First-principles data

RPBE gives Ru (No. 225) (stretched along [111] with all other stress components relaxed to a constant 2 GPa hydrostatic tension, stress and strain in excess of their hydrostatic values) a true tensile stress (at 1% tensile strain) of 5.13 GPa and a true tensile stress (at 2.5% tensile strain) of 12.3 GPa.
r2SCAN predicts that NiSi2 (No. 225) (fluorite lattice, pulled along [100], free to deform laterally and in shear) (remark: past the first instability in r2SCAN) has a true tensile stress (at 40% tensile strain) of 27.6 GPa, a true tensile stress (at 42.5% tensile strain) of 28.5 GPa, a true tensile stress (at 45% tensile strain) of 29.3 GPa, a true tensile stress (at 47.5% tensile strain) of 30.0 GPa, a true tensile stress (at 50% tensile strain) of 30.7 GPa and a true tensile stress (at 52.5% tensile strain) of 31.3 GPa.
RPBE gives RuSi (Pm-3m) (under a constant hydrostatic pressure of 4 GPa, in tension along [111], other stresses relaxed, stress and strain counted from the hydrostatic state) (remark: past the first instability in r2SCAN) a true tensile stress (at 10% tensile strain) of 15.5 GPa, a true tensile stress (at 12.5% tensile strain) of 17.4 GPa, a true tensile stress (at 15% tensile strain) of 18.7 GPa, a true tensile stress (at 17.5% tensile strain) of 19.5 GPa, a true tensile stress (at 20% tensile strain) of 19.9 GPa and a true tensile stress (at 22.5% tensile strain) of 20.2 GPa.
r2SCAN predicts that NiAl3 (No. 62) (Fe3C-type structure (c < a < b), uniaxial tension along [001]) has a true tensile stress (at 13.8% tensile strain) of 11.5 GPa, a true tensile stress (at 15% tensile strain) of 11.7 GPa, a true tensile stress (at 16.2% tensile strain) of 11.4 GPa and a true tensile stress (at 17.5% tensile strain) of 11.2 GPa.